crystal	symmetry	method	remark	energy of formation [eV per atom]
ScZn4As2	P42/mnm, tetragonal	DFT (LDA)	doubtful: it includes the strain energy of another functional's geometry	-0.10
Sr2HfSnSe6	P4mm, tetragonal	DFT-PBEsol	-	-1.08
Li5Co2S4Br	Imm2, orthorhombic	PET-OMat-S (machine-learned potential)	-	-0.95
MgZn2Cl6	C2/m, monoclinic	DFT (r2SCAN)	doubtful: it includes the strain energy of another functional's geometry	-1.61
Mg4CuGa	I422, tetragonal	DFT (r2SCAN)	-	-0.12
Sr2Zn2InGa5	C2	DFT (LDA)	doubtful: it includes the strain energy of another functional's geometry	-0.41
Ni7AgCuSn3	Imm2, orthorhombic	DFT-PBEsol	-	-0.11
Nb4B2SnSe	P-6m2, hexagonal	MACE-MPA-0 (machine-learned potential)	-	-0.57